[PBEsol] B4VZr3 [#6] (remark: doubtful: it includes the strain energy of another functional's geometry): formation energy = -0.69 eV atom⁻¹
[GW (G0W0@PBE)] ordered Mg0.5Zn0.5O [#115], +1% (001) biaxial strain: theoretical band gap Eg = 3.56 eV; vs experiment: Mg0.5Zn0.5O (alloy): band gap = 4.5 eV (film)
[HSE06] GeBi2Te4, sheet: ionization energy = 5.45 eV
[PBEsol] ordered NaBr0.25Cl0.75 [#221], +3% (001) biaxial strain: cell volume per atom = 24.1 Å³ per atom